{"formula": "the aqueous cleavage of the Si-O bond of Si(OH)3-OB(OH)2 (a cluster model of borosilicate glass) by two HF", "case": "3 further explicit waters, etchant at 1 mol/L, its parts already together, associative path", "xc": "ωB97M-V/SMD//B3LYP-D4", "remark": "this method missed its lab check", "Gibbs energy of activation at 25 °C taken as the largest increase from the reactants or any preceding minimum [kJ/mol]": 58.3, "base-10 logarithm of the per-bond Eyring rate in s⁻¹ at 25 °C and a pre-associated etchant concentration of 1 mol L⁻¹": 2.6}